First-principles data

According to r²SCAN with HSE06 band edges, a film of Er on ZnSe(001) (remark: this method failed a lab check: a barrier's change between two contacts on one III–V crystal; this method failed a lab check: a barrier's change between two nitrides or other such compounds on Si or Ge; 4f levels left out) has a ΦBn of 0.13 eV and a ΦBp of 2.16 eV. According to r²SCAN with hybrid band edges, the interface between Ga0.8Al0.2O1.5 and GaN (remark: a learned potential made the glass; this method failed a lab check: barrier for electrons) has a conduction band offset (CBO, Ga0.8Al0.2O1.5 relative to GaN) of 0.595 eV.